Simulation summary

We ran r2SCAN+rVV10 on LiSn2Se3 (space group C2/m) and found that its density is 5.62 g/cm³, its energy above competing phases is 36 meV/atom, its cohesive energy is 3.45 eV/atom and its states at Fermi level is 0.33 per eV per atom.